{"formula": "gas-phase reaction InH2(nPr) → InH3 + propene", "xc": "ωB97M(2)//PBE0-D3(BJ)", "remark": "not checked against measurements", "heat of reaction at 298 K (ΔH, negative if exothermic) [kJ mol⁻¹]": 92.6}
{"formula": "HfRhGe", "sg": "Pnma", "case": "after r2SCAN structural relaxation, unit cell with b < a < c", "xc": "DFT-r2SCAN", "G/A (ballistic) across (001) [×10¹⁵ S/m²]": 0.487, "G/A (ballistic) across (100) [×10¹⁵ S/m²]": 0.379, "G/A (ballistic) across (010) [×10¹⁵ S/m²]": 0.467, "G/A (ballistic) across (110) [×10¹⁵ S/m²]": 0.448, "G/A (ballistic) across (101) [×10¹⁵ S/m²]": 0.442, "G/A (ballistic) across (011) [×10¹⁵ S/m²]": 0.485}
{"formula": "reaction Ru(tmm)(CO)3(g) + 6 Al(C2H5)3(g) → RuAl6(s) + CH3C(CH2)CH3(g) + 10 C2H4(g) + 8 C2H6(g) + 3 CO(g)", "case": "tmm: trimethylenemethane", "xc": "ωB97M(2) with measured sublimation enthalpies and rev-vdW-DF2's formation energy of the solid", "remark": "the same calculation in ωB97M-V missed its lab check", "enthalpy of reaction at 298 K [eV]": 1.63}
{"formula": "regular O site near the interface between amorphous InGaZnO4 and amorphous SiO2 on top of it, model 2", "case": "0.5 Å into the amorphous SiO2 from interface 2, total charge +1, reaction: O-H → H on another O, sought towards the channel's middle", "xc": "DFT-r2SCAN", "remark": "one path at one site in one model; not checked against measurements", "barrier height for the reverse reaction [eV]": 0.10}